Simulation summary

1. bare Ge(100), with buckled dimers (p(2×2)) versus amorphous SiO2 with 4.1 OH per nm², initial uptake of (tert-butyl)phosphine with no inhibitor, precursor at 10 Pa: transition-state theory on rev-vdW-DF2//r2SCAN+rVV10 (no better than guessing on published processes) (remark: this method missed its lab check on sticking probabilities; first steps on ideal surfaces, not a film's selectivity; one patch of a glass that a learned potential made; the limits are for a further step that takes 1 s or no time; the slab has a lower form; this approach missed its lab check on selectivity; uptake on SiO2 may be too low; uptake on bare Ge may be too low) lower-bound log10 uptake selectivity (rate on bare Ge over rate on SiO2) at 400 °C 10.3, lower-bound log10 uptake selectivity (rate on bare Ge over rate on SiO2) at 500 °C 7.4, lower-bound log10 uptake selectivity (rate on bare Ge over rate on SiO2) at 600 °C 6.0, log₁₀ of the bare Ge to SiO2 uptake-rate ratio at 400 °C (upper limit) 17.8, log₁₀ of the bare Ge to SiO2 uptake-rate ratio at 500 °C (upper limit) 15.6, log₁₀ of the bare Ge to SiO2 uptake-rate ratio at 600 °C (upper limit) 13.9